DFT results

Mo$_{2}$Sb$_{3}$ in C2/m, $\mathrm{Cd_{Sb}}$ defect (site 3 of 3), 1 in every 18 substituted | HSE (remark: doubtful: it includes the strain energy of another functional's geometry) | substitution energy 1.03 eV
La$_{3}$NiSn(10$\bar{1}$0) surface in P6$_{3}$/mmc, d$_{slab}$ = 6.4 Å | HISS (remark: doubtful) | density of states within about 0.2 eV of the Fermi level 0.903 states/eV per atom
Ag$_{5}$Sn in C2/m | HSE | density of states within about 0.2 eV of the Fermi level 0.211 states/eV per atom
V$_{2}$Ru in P$\bar{3}$m1 | OFR2 (remark: doubtful: it includes the strain energy of another functional's geometry) | formation energy -0.33 eV per atom
TiRuIrSn in I-4m2, Zn substituting for Sn, 1 in 8 | vdW-DF2 (remark: doubtful: it includes the strain energy of another functional's geometry) | substitution energy -0.61 eV
LaBiTe in Pnma | PET-OMAD-S (machine-learned potential) | shear modulus (Hill average) 24.99 GPa | Young's modulus (Hill average) 64.70 GPa | Poisson's ratio (Hill average) 0.295 | longitudinal speed of sound in a polycrystal 3.228 km/s | transverse speed of sound in a polycrystal 1.742 km/s | elastic Debye temperature 182.4 K
ST12 Ge, $\mathrm{Re_{Ge}}$ defect (site 1 of 2), 1 in every 48 substituted | WC | net spin moment of the cell 0.957 μB | largest spin moment on one atom 0.692 μB
FeBi$_{2}$F$_{8}$(110) surface in C2/m, d$_{slab}$ = 11.5 Å | r²SCAN+rVV10 | electron affinity 2.67 eV
TiCr$_{2}$Te$_{6}$ in C2/m | PET-OMat-S (machine-learned potential) (remark: doubtful: it includes the strain energy of another functional's geometry) | formation energy -0.37 eV per atom
Mg7In in C2/m, neutral In-on-Mg antisite (next to 12 Mg), 32-atom cell | r²SCAN | mean outward shift of the defect site's first shell of neighbours -0.006 Å | largest shift of a host atom 0.024 Å
MgC$_{2}$ in P4$_{2}$/mnm, $\mathrm{Se_{C}}$ defect, 1 in every 32 substituted | DFT-LDA | net spin moment of the cell 2 μB | largest spin moment on one atom 0.543 μB
Fr$_{2}$ScInCl$_{6}$ in Fm$\bar{3}$m | PET-MAD-S 1.6 (machine-learned potential) | longitudinal speed of sound in a polycrystal 2.766 km/s | transverse speed of sound in a polycrystal 1.388 km/s | elastic Debye temperature 144.4 K
Nb$_{3}$Au$_{2}$ in I4/mmm, $\mathrm{Mn_{Au}}$ defect, 1 in every 10 substituted | GGA-PBEsol | substitution energy 1.12 eV
Mo$_{4}$NiCuAl$_{10}$ in Pmmm, $\mathrm{Sn_{Al}}$ defect (next to 6 Al, 2 Cu and 4 Mo), 1 in every 20 substituted | r²SCAN | substitution energy 1.00 eV
ReMo2WB8 in Pm | GGA-PBEsol | volume 9.0 Å³ per atom
Mg$_{3}$RuO$_{6}$ in R$\bar{3}$, $\mathrm{Mn_{Ru}}$ defect (site 2 of 2), 1 in every 4 substituted | HISS | net spin moment of the cell 7 μB | largest spin moment on one atom 2.842 μB
Ni$_{4}$Cu$_{3}$Al(100) surface in I4/mmm, d$_{slab}$ = 9.0 Å | r²SCAN | calculated band gap 0.00 eV
HfZrCoNi(110) surface in Amm2, d$_{slab}$ = 7.6 Å | GGA-PBEsol | density of states within about 0.2 eV of the Fermi level 0.890 states/eV per atom
Ti$_{6}$PdSb in Pm$\bar{3}$ | WC | density of states within about 0.4 eV of the Fermi level 1.198 states/eV per atom
Sc$_{4}$As$_{3}$Te in Cmmm, $\mathrm{Lu_{Sc}}$ defect (next to 5 As and 1 Te), 1 in every 16 substituted | SCAN+rVV10 (remark: doubtful: it includes the strain energy of another functional's geometry) | substitution energy -0.07 eV
LaIr2Zn2B in P4/mmm | r²SCAN | density of states within about 0.4 eV of the Fermi level 0.266 states/eV per atom
Hf$_{5}$Rh$_{4}$Cu(110) surface in P4/mmm, d$_{slab}$ = 4.6 Å | GGA-PBEsol | work function 3.98 eV
Y3Ge2 in P4/mbm, (101) surface, 5.5 Å film | AM05 | density of states within about 0.2 eV of the Fermi level 1.170 states/eV per atom
TiTaSn in I4/mmm, (001) surface, 14.6 Å film | r²SCAN | density of states within about 0.2 eV of the Fermi level 0.504 states/eV per atom